First-principles data

We ran r²SCAN on tetragonal Mg3PN (P4/mbm) and found that its K/G is 1.20, its longitudinal elastic wave velocity (v_l) is 8.75 km/s, its transverse wave speed c_T is 5.50 km/s, its average acoustic velocity is 6.06 km/s, its Debye characteristic temperature is 742 K and its amorphous limit of the lattice thermal conductivity is 1.9 W/m-K.
When rhombohedral SrMgAsI (R-3m) is calculated with r²SCAN + spin-orbit coupling, the valence-band spin splitting Δ_v is 0.00 meV, the k-linear spin-splitting coefficient of the valence band is 0.00 eV Å, the CB spin splitting is 0.00 meV and the k-linear conduction-band spin-splitting coefficient is 0.00 eV Å.
We ran r²SCAN on tetragonal SrPd4Ag8 (I4/mmm) and found that its magnitude of e²qQ/h at the Pd site is 84.9 MHz and its position of the highest-frequency peak in the palladium NQR spectrum is 23.0 MHz.
When orthorhombic NdCuGe2 (Cmcm) is calculated with r²SCAN, the stiffness coefficient c44 is 47.6 GPa, the stiffness coefficient c55 is 58.8 GPa and the stiffness coefficient c66 is 52.7 GPa.
When tetragonal Cu4Ag3 (I4/mmm) is calculated with r²SCAN, the reflectivity (450 nm) is 64 %, the reflectivity (550 nm) is 72 %, the reflectivity (633 nm) is 83 % and the reflectivity (650 nm) is 85 %.
When tetragonal BiPO4 (I41/amd) is calculated with r²SCAN, the electric field gradient V_zz at Bi is -16.6 ×10²¹ V/m², the electric field gradient asymmetry η at the bismuth nucleus is 0.00, the magnitude of e²qQ/h at the Bi site is 169 MHz, the position of the highest-frequency peak in the bismuth NQR spectrum is 28.2 MHz, the electric field gradient V_zz at P is -1.25 ×10²¹ V/m² and the electric field gradient asymmetry η at the phosphorus nucleus is 0.00.
When tetragonal Li4TcH5 (I4/m) is calculated with r²SCAN, the VB1–VB2 splitting is 0.00 eV.
We ran r²SCAN+rVV10 shifted to the HSE06 gap on Na2ErYTe4 (P2/m) and found that its refractive index along c* at a wavelength of 589 nm is 2.72, its refractive index for 589 nm light polarised parallel to the b-axis is 3.02 and its a-axis refractive index at 589 nm is 3.02.
When tetragonal ZrNbGe (P4/nmm) is calculated with r²SCAN, the electric field gradient V_zz at Zr is -5.78 ×10²¹ V/m², the electric field gradient asymmetry η at the zirconium nucleus is 0.00, the magnitude of e²qQ/h at the Zr site is 24.6 MHz, the position of the highest-frequency peak in the zirconium NQR spectrum is 7.38 MHz, the electric field gradient V_zz at Nb is -0.26 ×10²¹ V/m² and the electric field gradient asymmetry η at the niobium nucleus is 0.00.
When monoclinic Cs2Pr2NpSe6 (C2/m) is calculated with r²SCAN+rVV10 shifted to the HSE06 gap, the static index of refraction (electronic only) is 2.22, the electronic contribution to the dielectric constant is 4.91, the refractive index at 589 nm is 2.37, the double refraction at long wavelengths is 0.164, the birefringence Δn at 589 nm is 0.236 and the direct absorption onset at α = 1 μm⁻¹ is 2.64 eV.
When tetragonal HfZrO4 (I41md) is calculated with r²SCAN, the average Bader volume per Hf atom is 9.8 Å3, the average Bader volume per Zr atom is 9.8 Å3 and the average Bader volume per O atom is 11.9 Å3.
We ran r²SCAN+rVV10 on LaY2ScTe4 (P2/m) and found that its interband imaginary permittivity ε″ at 0.5 eV is 10, its interband imaginary permittivity ε″ at 0.75 eV is 4.9, its interband imaginary permittivity ε″ at 1 eV is 4.0, its interband imaginary permittivity ε″ at 1.25 eV is 3.4, its interband imaginary permittivity ε″ at 1.5 eV is 3.0 and its interband imaginary permittivity ε″ at 2 eV is 3.0.
When monoclinic Cs3Pb2US6 (C2/m) is calculated with r²SCAN+rVV10, the nearest-neighbour U–S distance is 2.64 Å, the nearest-neighbour Pb–S distance is 2.97 Å and the nearest-neighbour Cs–S distance is 3.41 Å.
When rhombohedral Sc4Pd3Au (R-3m) is calculated with r²SCAN, the product of resistivity and electron mean free path along the least favourable axis is 10.3 ×10⁻¹⁶ Ω m².
We ran r²SCAN on hexagonal ErFe4B (P6/mmm) and found that its modulus of rigidity is 91.8 GPa, its Young's modulus is 231 GPa, its Poisson's ratio ν is 0.26, its calculated density is 8.62 g cm⁻³, its bulk modulus B is 157 GPa and its universal anisotropy index (5G_V/G_R + K_V/K_R − 6) is 0.02.
We ran r²SCAN+U on triclinic Na2Ni3O7 (P-1) and found that its energy above hull (E_hull) is 51 meV/atom and its calculated density is 4.31 g cm⁻³.